Simulation summary

When TaNbVGe₂ (space group Pmc2₁) is calculated with PET-OMAD-S (machine-learned potential), the polycrystalline shear modulus in the Voigt-Reuss-Hill approximation is 83.63 GPa, the modulus of elasticity (Hill average) is 216.7 GPa, the max. Γ phonon freq. (computed cell) is 299.6 cm^-1, the ΔE_mix vs. P4/mbm TaNb₂Ge₂ and P4/mbm TaV₂Ge₂ is 14.04 meV per atom, the Poisson's ratio (Hill) is 0.296 and the longitudinal wave velocity of the polycrystalline aggregate is 5.344 km s⁻¹.
We ran hybrid DFT (HSE06) on CuAsTe₃ (space group Cmc2₁) and found that its theoretical E_gap is 0.30 eV.
When LiNbCoAl (space group F-43m) is calculated with DFT-PBEsol, the longitudinal wave velocity of the polycrystalline aggregate is 6.926 km s⁻¹, the polycrystalline transverse sound velocity is 4.081 km s⁻¹ and the elastic-constant Debye temperature TD is 575.5 K.
We ran DFT (LDA) on Ga₂TeS₄ (space group C2/m) and found that its atomic volume is 21.8 Å3/atom.